{"formula": "WReSSe3", "sg": "Pmn21", "xc": "r2SCAN+D3(BJ)", "lattice parameter a [Å]": 3.222, "cell parameter along the b axis [Å]": 5.611, "c-axis lattice parameter [Å]": 12.93, "mass density [g/cc]": 9.077, "nearest-neighbor distance averaged over all atoms [Å]": 2.456, "average interlayer spacing [Å]": 6.466}
{"formula": "Sb6S2Te7", "sg": "P-1", "xc": "rVV10", "lattice parameter a [Å]": 4.303, "cell parameter along the b axis [Å]": 10.47, "c-axis lattice parameter [Å]": 11.32}
{"formula": "4H-S2Sn", "sg": "P6_3mc, #186", "case": "Cd substitutional on Sn (Cd_Sn), 1 in 18", "xc": "r2SCAN+D3(BJ)", "lattice parameter a [Å]": 3.665, "c-axis lattice parameter [Å]": 11.84, "average nearest-neighbor distance at the 6-coordinate dopant site [Å]": 2.617, "lattice volume change on a per-atom basis [%]": -0.414}
{"formula": "AuGeLa2", "sg": "P4/mmm, #123", "case": "Pt substitutional on Au (Pt_Au), 1 in 8", "xc": "PBEsol", "lattice parameter a [Å]": 3.629, "c-axis lattice parameter [Å]": 7.654, "average nearest-neighbor distance at the 8-coordinate dopant site [Å]": 3.126, "lattice volume change on a per-atom basis [%]": -0.481}